Computed values

Formula  System  Method  Remark  Adsorption energy of the intact molecule, negative when bound [eV]
a-TiO2 slab with 4.1 surface OH per nm²  tetrakis(dimethylamido)hafnium adsorbed on a full inhibitor layer of aniline (bound by aniline + OH* → C6H6N* + H2O; 2.7 per nm²), 1.46 nm² cell  r2SCAN+rVV10  not checked against measurements; one patch of a glass that a learned potential made  -2.31
β-Si3N4(0001) surface terminated with 6.0 Si-H and 6.0 NH groups per nm²  aniline adsorbed, 1.50 nm² cell  rev-vdW-DF2//r2SCAN+rVV10  not checked against measurements  -0.60
amorphous Ta2O5 with 4.7 OH per nm²  HfCl4 adsorbed, 1.27 nm² cell  r2SCAN+rVV10  not checked against measurements; one patch of a glass that a learned potential made; the slab has a lower form  -2.21
bare Co(0001)  bis(ethylcyclopentadienyl)ruthenium adsorbed on a full inhibitor layer of 3-hexyne (bound by hexyne → C6H9* + ½ H2; 3.4 per nm²), less one molecule per cell,, 1.47 nm² cell  optB88-vdW//r2SCAN+rVV10  not checked against measurements  -1.00